First-principles data

crystal & system & method & remark & work of separation for cleavage within the CoSi, with its interfacial layer left attached [J/m2] \\
\hline
coincidence interface of B20 CoSi(001) with TiN(001) & 4:9 supercell match, relative rotation 0°, with the strain (-2.4% and -2.4%) applied to TiN & DFT (r2SCAN) & not checked against measurements; an idealized interface; the interface was relaxed in a higher electronic state & 2.92 \\
the coincidence interface of B20 CoSi(001) with two sheets of graphene & matched at 4:15 surface cells, rotated by 15°, graphene strained by 0.8% and -3% & rev-vdW-DF2 & not checked against measurements; an idealized interface; the interface was relaxed in a higher electronic state; its electronic or magnetic state is unsure & 3.76 \\